DFT results

M'-YTaO4 (P2/c), at 600 K by DFT (r2SCAN) => lattice thermal conductivity (a) 3.8 W/(m K), lattice thermal conductivity (b) 2.6 W/(m K), lattice thermal conductivity (c) 3.9 W/(m K)
Sr₃Cr₂Ge₃O₁₂ (No. 230), T/K = 600 by r2SCAN+U => lattice thermal conductivity 4.5 W/(m K), isotopically pure lattice thermal conductivity 4.7 W/(m K), lattice thermal conductivity in 100 nm grains 3.1 W/(m K), lattice thermal diffusivity 1.5 mm²/s, isochoric heat capacity 3.07 MJ/(m³ K), heat capacity weighted anharmonic linewidth percent of frequency 2.4
aluminum selenate (No. 148), T/K = 600 by DFT (r2SCAN) => lattice thermal conductivity (a) 1.7 W/(m K), lattice thermal conductivity (b) 1.7 W/(m K), lattice thermal conductivity (c) 1.4 W/(m K)
orthorhombic Gd₂TiO₅, T/K = 300 by DFT (r2SCAN) => lattice thermal conductivity (a) 1.9 W/(m K), lattice thermal conductivity (b) 2.9 W/(m K), lattice thermal conductivity (c) 1.9 W/(m K)